DFT results

HISS gives monoclinic V<sub>2</sub>CdCl<sub>6</sub> (C2/m) (remark: not the ground state) an electron effective mass m* of 0.52 mₑ.

DFT (r2SCAN) predicts that rhombohedral ScIn<sub>2</sub>AlN<sub>4</sub> (R3m) has an electron effective mass m* of 0.44 mₑ.

DFT (r2SCAN) predicts that trigonal Li<sub>2</sub>TeF<sub>6</sub> (P-31m) (remark: doubtful) has an electron effective mass m* of 1.68 mₑ.

HSE06+D3 gives a nanosheet of trigonal Mg<sub>2</sub>Al<sub>2</sub>Se<sub>3</sub>Te<sub>2</sub> (P-3m1) (1L) an electron effective mass m* of 0.24 mₑ.

r²SCAN+D4 predicts that Ba6Au3Sb2As (Immm) (remark: doubtful) has an electron effective mass m* of 0.18 mₑ.

r²SCAN+D3(BJ) predicts that a nanosheet of tetragonal Bi<sub>2</sub>O<sub>2</sub>BrI (P4mm) (2 layers thick) has an electron effective mass m* of 0.24 mₑ.

DFT (r2SCAN) gives tetragonal Ga<sub>2</sub>GeSe (I-42d) an electron effective mass m* of 0.05 mₑ.

DFT (r2SCAN) gives monoclinic Zn<sub>3</sub>Se<sub>2</sub>Te (Cc) an electron effective mass m* of 0.12 mₑ.

rVV10 gives a nanosheet of monoclinic AsSe<sub>2</sub> (C2) (1L) an electron effective mass m* of 0.55 mₑ.

DFT (LDA) predicts that orthorhombic Ba<sub>5</sub>SSe<sub>4</sub> (Immm) (remark: doubtful) has an electron effective mass m* of 0.40 mₑ.

r²SCAN+D4 predicts that a nanosheet of rhombohedral BiSbSeTe<sub>2</sub> (R-3m) (1L) has an electron effective mass m* of 0.11 mₑ.

MS-PBEl gives Fr2MgSeS (Ima2) an electron effective mass m* of 0.26 mₑ.

vdW-DF-C09 predicts that CsRbC2O2 (Cmcm) has an electron effective mass m* of 0.57 mₑ.

rVV10 predicts that monoclinic ZrPtSe<sub>4</sub> (C2/m) (remark: doubtful: the gap is so narrow that the bands may be inverted) has an electron effective mass m* of 0.47 mₑ.

rVV10 gives a nanosheet of trigonal Ca<sub>2</sub>In<sub>2</sub>S<sub>5</sub> (P-3m1) (1L) an electron effective mass m* of 0.20 mₑ.

rVV10 gives a nanosheet of monoclinic CaBiBS<sub>4</sub> (C2/m) (1L) an electron effective mass m* of 0.39 mₑ.